Computed values

| Formula | Space group | Method | EFG asymmetry parameter η at Ti | CQ(⁴⁹Ti) [MHz] |
|---|---|---|---|---|
| hexagonal TiS (titanium monosulfide) | P-6m2 | r²SCAN+rVV10 | 0.00 | 2.65 |
| trigonal Ti3O | P-31c | r²SCAN+rVV10 | 0.75 | 9.96 |